Calculated properties

Task: estimate the r2SCAN shifted to the HSE06 gap result for Zr(PO4)F (C2/c).
Answer: long-wavelength index of refraction 1.68, ε_inf 2.82, index of refraction at 589 nm 1.70, double refraction at long wavelengths 0.092, birefringence Δn at 589 nm 0.101 and Abbe coefficient 47